Calculated properties

We ran GGA-PBEsol on the (111) surface of Ni in Fm-3m (6.0 Å film) and found that its average nearest-neighbor distance ⟨d_NN⟩ is 2.429 Å, its slab thickness d between the centres of the outermost atoms is 3.947 Å and its minimum nearest-neighbour distance is 2.429 Å.
When a (112̄0)-cut slab of gallium aluminum nitride (GaAlN₂) (about 8 Å thick, with In for the outermost Ga) is calculated with GGA-PBEsol, the average nearest-neighbor distance ⟨d_NN⟩ is 1.884 Å, the z_max − z_min of the atomic positions is 6.599 Å and the separation between a replacement atom and the closest atom in the rest of the thin film is 2.070 Å.